Simulation summary

1. Fe3NiB2 (space group Cmcm, #63), -1% biaxial strain parallel to (001): DFT (LDA) calculated bandgap energy 0.00 eV
2. Si3C (space group P-4m2): r2SCAN+D3(BJ) calculated bandgap energy 0.00 eV